Calculated properties

With PBEsol+D3, we obtain for a (010)-oriented surface of Sb₄Se₃Te₃ (C2/m, #12) (4.1 Å film) an electron affinity χ of 3.29 eV.
With r2SCAN, we obtain for an atomically thin sheet of Si₄H (with Cl for the outermost H) an electron affinity χ of 4.83 eV.
Calculations on a (100)-oriented surface of CsCuO (Cmcm, #63) (5.9 Å film) with PBEsol yield an electron affinity χ of 1.21 eV.
Calculations on the (001) surface of InCl (Cmcm) (13.4 Å film) with PBEsol yield an electron affinity χ of 3.43 eV.
With WC, we obtain for a (112̄0)-oriented surface of Ge₅SSe₂Te₂ (R3m, #160) (8.0 Å film) an electron affinity χ of 4.24 eV.
Calculations on an atomically thin sheet of Pt₄Te₅S₃ with PBE (remark: doubtful) yield an electron affinity χ of 4.12 eV.
With PBEsol, we obtain for a (111)-oriented surface of diamond cubic silicon (6.3 Å film, hydrogen-capped) an electron affinity χ of 3.57 eV.
With PBE, we obtain for a (100)-oriented surface of In₂GaNAs₂ (Imm2, #44) (7.8 Å film) an electron affinity χ of 4.18 eV.
With r2SCAN, we obtain for a (112̄0)-oriented surface of In₄AlP₃Sb₂ (R3m, #160) (4.3 Å film) an electron affinity χ of 3.56 eV.
Calculations on an atomically thin sheet of Mo₄Se₅S₃ (Cm, #8) (1 layer) with r2SCAN+D3(BJ) (remark: doubtful) yield an electron affinity χ of 3.99 eV.
Calculations on a sheet of skippenite (Bi2Se2Te) (R-3m) (3 layers) with rev-vdW-DF2 yield an electron affinity χ of 5.36 eV.
With PW91, we obtain for an atomically thin sheet of tungsten disulfide (WS₂) an electron affinity χ of 3.79 eV.
Calculations on the (110) surface of GeSiO4 (C2221) (10.0 Å film) with PBEsol yield an electron affinity χ of 4.32 eV.
With HSE06@PBE, we obtain for an atomically thin sheet of molybdenum sulfide selenide (MoSeS) (Pm, #6) (2 layers) (remark: doubtful) an electron affinity χ of 3.67 eV.
With HSE06, we obtain for the (100) surface of LiMgAs (P4/nmm) (7.9 Å film) an electron affinity χ of 3.08 eV.
Calculations on an atomically thin sheet of HfZr₃Se₈ (P3̄m1, #164) (3 layers) with PBE+D3(BJ) yield an electron affinity χ of 5.24 eV.
With PBE, we obtain for a thin (100)-oriented layer of magnesium metasilicate (MgSiO₃) (about 10 Å thick (on the ordered crystal's own axes), with Sn for the outermost Si) an electron affinity χ of 4.02 eV.
Calculations on a (001)-oriented surface of GeSiN₂O (P2₁, #4) (14.4 Å film) with PBEsol yield an electron affinity χ of 3.77 eV.
With HSE06@PBE, we obtain for a (001)-oriented surface of baddeleyite (zirconia) (5.3 Å film) an electron affinity χ of 2.46 eV. When ZrO2 (phase not stated) is measured, the electron affinity is 2.5 eV.
Calculations on a (112̄0)-oriented surface of CdSnS₃ (R3̄, #148) (13.2 Å film) with PBE yield an electron affinity χ of 5.54 eV.
With PBEsol, we obtain for a (101̄0)-oriented surface of wurtzite indium antimonide (8.0 Å film) an electron affinity χ of 3.94 eV. As measured, InSb (zincblende, F-43m) has an electron affinity of 4.59 eV (298 K).
Calculations on a (001)-oriented surface of anhydrite II (calcium sulfate) (10.5 Å film) with LDA yield an electron affinity χ of 1.89 eV.
Calculations on a sheet of Bi3Sb3Se4Te5 (Cm) (2 layers) with optB88-vdW (remark: doubtful) yield an electron affinity χ of 4.58 eV.
With r2SCAN, we obtain for a (100)-oriented surface of VNbO₄ (I4̄m2, #119) (7.8 Å film) an electron affinity χ of 4.74 eV.
With RPBE, we obtain for a (110)-oriented surface of rubidium bromide (RbBr) (Pm3̄m, #221) (22.4 Å film) an electron affinity χ of 1.18 eV.
Calculations on an atomically thin sheet of ScGe₂SbSe₅ with PBE (remark: doubtful) yield an electron affinity χ of 5.41 eV.
Calculations on a (112̄0)-oriented surface of BaCaF₄ (R3̄m, #166) (8.4 Å film) with HSE06@PBE yield an electron affinity χ of 0.78 eV.
With HSE06, we obtain for a (110)-oriented surface of lead telluride (PbTe) (Fm3̄m, #225) (9.0 Å film) an electron affinity χ of 3.66 eV. As measured, PbTe (Fm-3m) has an electron affinity of 4.6 eV.
With LDA, we obtain for an atomically thin sheet of Mo₂SSe₃ (Cm, #8) (3 layers) (remark: doubtful) an electron affinity χ of 4.08 eV.
With PBE, we obtain for a (010)-oriented surface of CsInTe₃ (P2₁/c, #14) (19.9 Å film) an electron affinity χ of 3.15 eV.
With r2SCAN, we obtain for the (110) surface of LaSO (Cmce) (8.0 Å film) an electron affinity χ of 1.64 eV.
Calculations on a (10-10) film of ZnTe (about 7 Å thick) with PBEsol+D3 yield an electron affinity χ of 3.29 eV.